Simulation summary

NiCo (space group Pm3̄m) by PET-OMat-S (machine-learned potential) => enthalpy of formation 0.2 eV/atom
Ti2Ir3Ni2Al3 (space group P4mm) by LDA (remark: doubtful: it includes the strain energy of another functional's geometry) => enthalpy of formation -0.8 eV/atom
V₂Pt₃Zn (space group P4/mmm) by r2SCAN => enthalpy of formation -0.6 eV/atom
TiTa₂ (space group P6₃/mmc) by HSE06 => enthalpy of formation 0.3 eV/atom
VMo₃S₇Se (space group Cm) by r²SCAN+D3(BJ) => enthalpy of formation -1.0 eV/atom
V₂TaIr₉ (space group P4/mmm) by PBEsol => enthalpy of formation -0.5 eV/atom
Pb₃HgSSe₃ (space group Cm) by HSE06 => enthalpy of formation -0.5 eV/atom
Zr6GeSb2 (space group P-62c) by LDA (remark: doubtful: it includes the strain energy of another functional's geometry) => enthalpy of formation -0.7 eV/atom